compound  symmetry  functional  maximum local magnetic moment [μB]  saturation magnetisation μ_0M_s [T]  unsigned degree of spin polarisation at E_F [%]  E(lowest non-FM order) − E(FM) [meV per magnetic atom]
MnHf2TaN5  Cmcm, No. 63  DFT (r2SCAN)  3.94  0.00  0.00  -47